r²SCAN gives GaLiO8W2 (P2/c) a rms displacement at 298 K (Li, a) of 0.131 Å, a rms displacement at 298 K (Li, b) of 0.143 Å, a rms displacement at 298 K (Li, c) of 0.125 Å, a rms displacement at 298 K (Ga, a) of 0.072 Å, a rms displacement at 298 K (Ga, b) of 0.073 Å and a rms displacement at 298 K (Ga, c) of 0.064 Å.
r²SCAN gives YBCO (Ba2YCu3O7) a rms displacement at 298 K (Ba, a) of 0.078 Å, a rms displacement at 298 K (Ba, b) of 0.075 Å, a rms displacement at 298 K (Ba, c) of 0.081 Å, a rms displacement at 298 K (Y, a) of 0.066 Å, a rms displacement at 298 K (Y, b) of 0.067 Å and a rms displacement at 298 K (Y, c) of 0.071 Å.